compound  case  theory  remark  CTL (-1/-2) relative to the m-HfO2 VBM [eV]
O vacancy with 2 Al substituting for 2 adjacent Hf near the monoclinic HfO2(001)/amorphous SiO2 interface  0.2 Å into the monoclinic HfO2 from interface 1  HISS  one site in one model; includes a wider rearrangement of the stack; the same calculation in HSE06 missed its lab check  5.16